1. La<sub>2</sub>FeNiGa<sub>4</sub> (Amm2, no. 38), under biaxial strain of +1.2% in the (001) plane: DFT-PBE longest Ga–neighbour distance in the first coordination sphere 2.611 Å, out-of-plane strain ε<sub>⊥</sub> for the (001) orientation -0.794 %
2. ordered Hg<sub>0.5</sub>Mg<sub>0.5</sub>S (Cm, no. 8): DFT-PBE calculated electronic band gap 0.95 eV
3. Co<sub>2</sub>Pd (P-3m1, no. 164), ε<sub>biax</sub> = -3% in the (0001) plane, all other strains zero: DFT-PBEsol calculated electronic band gap 0.00 eV
4. InGa<sub>2</sub>As<sub>2</sub>Bi (P3m1, no. 156): PBEsol+D3(BJ) ΔE<sub>f</sub> -0.02 eV per atom
5. Ga3ScO6 (Cm), -2.4% biaxial strain in the (001) plane: DFT-PBEsol m<sub>h</sub>* (harmonic average over directions) 3.266 m_0, E<sub>strain</sub> 12.52 meV/atom, avg. in-plane stress (+ = tension) -7.039 GPa
6. PtCoNi<sub>2</sub>Si<sub>4</sub> (Pm, no. 6): DFT-PBEsol average volume per atom 12.5 Å³ per atom
7. NiO (P4/nmm): DFT-PBEsol density of states N(E) averaged over approximately E<sub>F</sub> ± 0.2 eV 0.834 states/eV per atom
8. FeNiB (Fmmm, no. 69), -1.5% [001] uniaxial strain: DFT-PBEsol magnetic moment per atom 0.55 μB per atom
9. LuYGa<sub>2</sub>O<sub>6</sub> (Imm2, no. 44): DFT (r2SCAN) (remark: without LO-TO splitting) maximum zone-center phonon frequency (no LO-TO splitting) 725 cm-1
10. PdPtNi<sub>2</sub> (P2/m, no. 10): LDA (VWN) density of states N(E) averaged over approximately E<sub>F</sub> ± 0.2 eV 1.704 states/eV per atom, mean carrier speed at the Fermi energy 2.452 10⁵ m/s, spin polarization near E<sub>F</sub> -67.91 %, largest on-site spin moment 0.828 Bohr magnetons
11. ordered W<sub>0.25</sub>Mo<sub>0.75</sub> (Pmma, no. 51), +1.2% [001] uniaxial strain: PET-MAD-S 1.6 (machine-learned potential) average volume per atom 15.9 Å³ per atom
12. LiScN2O7 (C2): DFT-PBE (remark: without LO-TO splitting) maximum zone-center phonon frequency (no LO-TO splitting) 1080 cm-1
13. Sr<sub>2</sub>HfZrO<sub>6</sub> (Fm-3m, no. 225), at a pressure of 3 GPa: DFT (r2SCAN) average volume per atom 13.8 Å³ per atom
14. Y<sub>3</sub>Al<sub>2</sub>InN<sub>6</sub> (P31m, no. 157): DFT-PBEsol Debye temperature (elastic) 409.7 K
15. hexagonal GeSb<sub>4</sub>Te<sub>7</sub>: rev-vdW-DF2 ΔE<sub>f</sub> -0.13 eV per atom [expt.: formation enthalpy = -135.32 kJ/mol, or -0.11687 eV/atom (layered tetradymite-like, 298 K, silver-saturated, extrapolated from 455-505 K, EMF of galvanic cells)]
16. ordered Si<sub>0.5</sub>Ge<sub>0.25</sub>Sn<sub>0.25</sub> (Pmm2, no. 25), under biaxial strain of +2% in the (001) plane: DFT (r2SCAN) calculated electronic band gap 0.24 eV
17. LuGa<sub>2</sub>AlSe<sub>6</sub> (R3, no. 146): r2SCAN+rVV10 CBM effective mass 0.08 m_0
18. In<sub>3</sub>Al<sub>3</sub>AsSb<sub>5</sub> (Pmm2, no. 25), under biaxial strain of -1% in the (001) plane: DFT (r2SCAN) E<sub>strain</sub> 1.553 meV/atom, avg. in-plane stress (+ = tension) -0.807 GPa
19. Cu<sub>2</sub>NbN<sub>2</sub>Br (P-6m2, no. 187): DFT (LDA) density of states N(E) averaged over approximately E<sub>F</sub> ± 0.2 eV 0.707 states/eV per atom
20. BaPbCu<sub>4</sub>O<sub>4</sub> (I-4m2, no. 119): DFT-PBEsol CBM effective mass 0.82 m_0
21. Na<sub>2</sub>Fe<sub>2</sub>C<sub>2</sub>O<sub>7</sub> (P-31c, no. 163): PBE+U average volume per atom 13.5 Å³ per atom
22. ScTaBi<sub>2</sub>Cl<sub>2</sub> (P2/m, no. 10): PBE+D3(BJ) average distance from the Bi site to its 6 nearest neighbors 3.169 Å
23. SnPbSSe (R3m): rSCAN (remark: doubtful: the gap is so narrow that the bands may be inverted) CBM effective mass 0.18 m_0
24. ordered Ge<sub>0.5</sub>Si<sub>0.5</sub>O<sub>2</sub> (P-42<sub>1</sub>m, no. 113), under biaxial strain of +2.4% in the (100) plane: HSE06@PBE calculated electronic band gap 4.38 eV